At the r2SCAN level, a neutral Be vacancy defect in zincblende beryllium polonide (32-atom cell, Be-rich) shows a formation enthalpy of 1.35 eV.

According to r2SCAN, Co2Ni2Si3Ge5 (Cm) has a near-Fermi-level density of states (DOS, window half-width ≈ 0.4 eV) of 0.263 states/eV per atom.

According to rVV10, a nanosheet of HfSSe (C2/m) (5 layers) has a me* of 0.36 m_e.

At the HSE06 level, the (010) face of Na5Cl4Br (C2/m) (6.0 Å film) shows a calculated energy gap of 4.98 eV.

According to PBEsol, the (101) face of Sc5Au4In (P4/mmm) (13.2 Å film) has an E_vac − EF of 3.82 eV.

According to r2SCAN, Rh6CoNiAl8 (I4/mmm) (remark: doubtful) has an index of refraction at 589 nm of 2.767.

According to PBEsol, the (001) face of Fe8Sn (I4/mmm) (7.1 Å film) has a γ_surf of 2.66 J/m^2.

According to rMS-RPBEl, a neutral Ca vacancy defect (14-fold site) in Ca2PdAu3In2 (P3m1) (32-atom cell) has a near-Fermi-level density of states (DOS, window half-width ≈ 0.4 eV) of 0.429 states/eV per atom.